Calculations on Hg2Cd3S4Te [R3m, rhombohedral] ((10-10) plane strained biaxially by +1.5%) with SOGGA yield a ΔE vs. the undeformed cell of 2.228 meV/atom and an average in-plane stress (σ_xx + σ_yy)/2 (tensile > 0) of 1.054 GPa. Calculations on h-BN [P63/mmc] (-3.6% uniaxial strain along [1-100], other dimensions held) with rev-vdW-DF2 yield a ΔE vs. the undeformed cell of 33.97 meV/atom and a stress along the uniaxial loading direction (positive for tension) of -34.46 GPa.